TiAl3 [I4/mmm], D022 structure, in tension along [001], other stresses relaxed by DFT-r2SCAN (remark: not checked against measurements; in r2SCAN an instability sets in before the peak) → engineering tensile strain at the peak stress 27.5 %